Formula	Case	Method	Remark	Segregation energy from the same sort of site in bulk RuAl (negative if bound) (most stable site) [eV]
Si_Ru at the Σ5(210)[001] STGB in RuAl (CsCl structure)	number of solute atoms per unit GB area = 0.84 nm⁻²	RPBE	not checked against measurements	-2.23